First-principles data

Hf2Ta2GaSi (space group C2) by r2SCAN+SOC (remark: doubtful: it includes the strain energy of another functional's geometry) → energy of mixing from HfTaGa and HfTaSi in the Ima2 structure -1.632 meV/atom